Calculated properties

## ZrSiO4 in I41/amd, F on O's site next to a vacancy of Zr, charge 0, spin 1/2, about C1 symmetry
DD-PBE0 on HSE06 geometries results
remark: this charge is never the stable one
total spin population on the F atoms: 0.00 electrons
total spin population on the O atoms: 1.01 electrons
total spin population on the Si atoms: -0.01 electrons
total spin population on the Zr atoms: -0.01 electrons

## ordered Hf0.5Zr0.5O2 in Pc, complex formed by F incorporated on the O sublattice and W incorporated on the Hf sublattice, polar orthorhombic, layer-by-layer Hf/Zr ordering on (001), defect charge 0, total spin 3/2, O site (nearest neighbors: 2 Hf + 1 Zr, avg. 2.11 Å), defect point group ≈ C1
DD-PBE0 on HSE06 geometries results
total spin population on the F atoms: 0.07 electrons
total spin population on the Hf atoms: 0.03 electrons
total spin population on the O atoms: 0.58 electrons
total spin population on the W atoms: 2.18 electrons
total spin population on the Zr atoms: 0.14 electrons